tetragonal potassium bifluoride
functional: r²SCAN
bulk over shear modulus: 1.99
longitudinal sound speed: 4.66 km/s
transverse sound speed: 2.56 km/s
mean sound speed: 2.85 km/s
Debye temperature: 358 K
minimum lattice thermal conductivity: 0.97 W/(m K)

Pt6La2SiB (I4mm)
functional: r²SCAN
formation energy: -1.06 eV/atom